Crystal & Symmetry & Case & Method & Remark & True stress at 1% tensile strain [GPa] & True stress at 2.5% tensile strain [GPa] & True stress at 5% tensile strain [GPa] & True stress at 7.5% tensile strain [GPa] & True stress at 10% tensile strain [GPa] & True stress at 12.5% tensile strain [GPa] \\
\hline
PtSi & Pnma, No. 62 & MnP prototype, b < a < c setting, [010] tensile loading, other stresses relaxed to zero & DFT (PBEsol) & in r2SCAN the structure is unstable, or nearly so, even before it's strained & 1.54 & 3.91 & 7.90 & 11.8 & 15.0 & 17.1 \\